DFT results

Crystal & Space group & System & Theory & Result \\
\hline
In$_{7}$N$_{6}$As & P1 & - & r2SCAN & average DOS within approximately ±0.4 eV of the Fermi level 0.053 states/eV per atom \\
Fe12CoGe3 & Pm-3m & - & r2SCAN & average DOS within approximately ±0.4 eV of the Fermi level 0.681 states/eV per atom; spin polarisation near the Fermi level -49.18 %; maximum local spin moment 2.911 μB \\
Ni2AuGa & P4/mmm & neutral Au vacancy, 32-atom cell & WC & average DOS within approximately ±0.4 eV of the Fermi level 0.811 states/eV per atom \\
IrPt$_{3}$Ge$_{4}$ & Pm & neutral Pt vacancy (site 2 of 3), 32-atom supercell & PBEsol & average DOS within approximately ±0.4 eV of the Fermi level 0.283 states/eV per atom \\
Ta$_{2}$WMoSe$_{8}$ & P1 & neutral Ta vacancy (site 1 of 2), 24-atom supercell & r2SCAN & average DOS within approximately ±0.4 eV of the Fermi level 0.365 states/eV per atom \\
CrAg7 & Fm-3m & neutral Ag vacancy (next to 12 Ag), 32-atom cell & r2SCAN & average DOS within approximately ±0.4 eV of the Fermi level 0.286 states/eV per atom; spin polarisation near the Fermi level -5.54 %; net spin magnetic moment per cell 18.44 μB; maximum local spin moment 4.189 μB \\
Sc$_{3}$ZnC & Cmcm & - & HSE06 & average DOS within approximately ±0.4 eV of the Fermi level 0.703 states/eV per atom; G$_{H}$ 43.80 GPa; E$_{Hill}$ 111.1 GPa; isotropic Poisson ratio (VRH) 0.268; longitudinal acoustic velocity (polycrystalline average) 5.991 km s⁻¹; transverse acoustic velocity v$_{T}$ in polycrystalline form 3.373 km s⁻¹ \\
Zr$_{2}$IrP & P$\bar{1}$ & - & HSE12s & average DOS within approximately ±0.4 eV of the Fermi level 0.525 states/eV per atom \\
In$_{4}$N$_{3}$P & P3m1 & neutral In vacancy (site 4 of 4), 32-atom supercell & v2-sregTM & average DOS within approximately ±0.4 eV of the Fermi level 0.268 states/eV per atom \\
Ca$_{2}$IrSn$_{8}$ & P4/mmm & neutral Sn vacancy (site 1 of 3), 33-atom supercell & r2SCAN & average DOS within approximately ±0.4 eV of the Fermi level 0.394 states/eV per atom \\
Hg2SnGeAs4 & Fmm2 & - & BEEF-vdW & average DOS within approximately ±0.4 eV of the Fermi level 0.209 states/eV per atom \\
Sr$_{2}$Rh$_{4}$CuSb$_{3}$ & C222 & Co incorporated on the Rh sublattice (site 1 of 3), 1/12 substitution & HISS & average DOS within approximately ±0.4 eV of the Fermi level 0.419 states/eV per atom; spin polarisation near the Fermi level -3.49 %; net spin magnetic moment per cell 1.452 μB; maximum local spin moment 1.878 μB \\